{"formula": "Zr4GeN2", "sg": "Cmcm", "case": "(023) surface", "xc": "r²SCAN", "work function Φ [eV]": 3.39}
{"formula": "orthorhombic Au5MgBa3", "sg": "Pmmn", "xc": "r²SCAN", "surface energy of the most stable facet and termination [J/m2]": 0.35, "work function Φ for the most stable facet and termination [eV]": 1.94}
{"formula": "tetragonal La32BTe23 (110) surface", "sg": "I-4", "xc": "r2SCAN+rVV10", "specific surface energy [J/m2]": 0.93}
{"formula": "tetragonal SnCaTe2 (001) surface", "sg": "I4_1/amd", "xc": "r2SCAN+rVV10", "specific surface energy [J/m2]": 0.38}
{"formula": "monoclinic Sn3In8Zn4MoSb15Te", "sg": "Pm", "xc": "HSE06", "computed band-gap energy [eV]": 0.00}
{"formula": "hexagonal MgYLiTe3", "sg": "P6_322", "xc": "HSE06", "computed smallest direct gap [eV]": 2.11}
{"formula": "monoclinic PtNi9", "sg": "P2/m", "xc": "r²SCAN", "computed band-gap energy [eV]": 0.00}
{"formula": "monoclinic manganese molybdate (MnMoO4)", "sg": "C2/m", "xc": "r2SCAN+U", "largest site-resolved magnetic moment [μ_B]": 4.12, "J_s [T]": 0.00, "E(lowest non-FM order) − E(FM) [meV per magnetic atom]": -3}
{"formula": "LiSr3AlSb2Se2", "sg": "P21/c", "xc": "r²SCAN", "shear modulus [GPa]": 29, "E [GPa]": 70}
{"formula": "trigonal AlScSiTe", "sg": "P-3m1", "xc": "r2SCAN+rVV10", "magnetic moment [μB per atom]": 0.00}
{"formula": "Ca5Au2Sb", "sg": "I4/mcm", "case": "(112) surface", "xc": "r²SCAN", "specific surface energy [J/m2]": 0.66}
{"formula": "hexagonal MgLiSb", "sg": "P6_3mc", "xc": "r2SCAN+rVV10", "magnetic moment [μB per atom]": 0.00}
{"formula": "CuMn7Si16O40", "sg": "P1", "xc": "r2SCAN+U", "computed band-gap energy [eV]": 0.88}
{"formula": "rhombohedral NdLiSe2", "sg": "R-3m", "xc": "r2SCAN+rVV10", "remark": "4f moments left out", "magnetic moment [μB per atom]": 0.00}
{"formula": "tetragonal WNa5SbSe2S6", "sg": "I-4", "xc": "r²SCAN", "E_f [eV per atom]": -0.94}
{"formula": "triclinic Bi16AgLu15O48", "sg": "P1", "xc": "r2SCANh", "computed band gap in the presence of spin-orbit coupling [eV]": 1.75, "mass per unit volume [g cm⁻³]": 9.19, "energy above the lowest-energy combination of other phases [meV/atom]": 57}
{"formula": "monoclinic yttrium oxytungstate", "experiment": "Y2WO6 (P21/m): density 6630 kg/m³", "xc": "r²SCAN", "mass per unit volume [g cm⁻³]": 6.79, "crystal binding energy relative to isolated atoms [eV per atom]": 7.02}
{"formula": "rhombohedral GaScO3", "sg": "R-3", "xc": "r²SCAN", "bulk modulus [GPa]": 209}
{"formula": "monoclinic MgAs2O6 (110) surface", "sg": "C2/c", "xc": "r²SCAN", "IP [eV]": 7.91}
{"formula": "trigonal LiSb4Te4", "sg": "P-3m1", "xc": "r2SCAN+D4", "E_f [eV per atom]": -0.25}
{"formula": "monoclinic Al3Co7", "sg": "C2/m", "xc": "r²SCAN", "shear modulus [GPa]": 108, "E [GPa]": 270}
{"formula": "cubic ZrUC2", "sg": "Fd-3m", "xc": "r²SCAN", "bulk modulus [GPa]": 164}
{"formula": "Bi3In5O12", "sg": "Ia-3d", "xc": "r2SCANh", "computed band-gap energy [eV]": 3.58}
{"formula": "trigonal scandium diiodide (ScI2)", "sg": "P-3m1", "case": "(01-13) surface", "xc": "r2SCAN+D4", "specific surface energy [J/m2]": 0.15}
{"formula": "tetragonal Al2BeHg3Cu2Te8", "sg": "P-4", "xc": "r2SCAN+rVV10", "E_f [eV per atom]": -0.30}
{"formula": "hexagonal Co4YSi", "sg": "P-6m2", "xc": "r²SCAN", "atomic volume [Å³ per atom]": 13.8}
{"formula": "rhombohedral Cu3PtMg2 (11-26) surface", "sg": "R-3m", "xc": "r²SCAN", "specific surface energy [J/m2]": 1.59}
{"formula": "trigonal AlMgNaB26C6N20 (0001) surface", "sg": "P312", "xc": "r²SCAN", "specific surface energy [J/m2]": 0.06}
{"formula": "Mg2GeSiN4", "sg": "Pc", "xc": "r²SCAN", "mass per unit volume [g cm⁻³]": 3.82, "energy above the lowest-energy combination of other phases [meV/atom]": 3, "crystal binding energy relative to isolated atoms [eV per atom]": 4.93}
{"formula": "NaTa4Ni20Cu4Te4", "sg": "P4/mmm", "xc": "r2SCAN+rVV10", "⟨γ⟩_Wulff [J/m2]": 0.67, "Wulff area fraction of the main facet family [%]": 76, "flatness of the Wulff polyhedron": 5.81, "elongation of the Wulff shape": 1, "Wadell sphericity of the Wulff polyhedron": 0.57, "formation energy E_f of 5 nm NPs [eV per atom]": -0.116}
{"formula": "orthorhombic BeCN2", "sg": "Cmc2_1", "case": "interstitial H atom", "xc": "the study of a defect (r2SCAN, against HSE06's band edges)", "defect formation enthalpy at mid-gap E_F under the growth conditions most favourable to the defect [eV]": 0.54}
{"formula": "Mn9Al", "sg": "P4/m", "xc": "r²SCAN", "bulk modulus [GPa]": 80}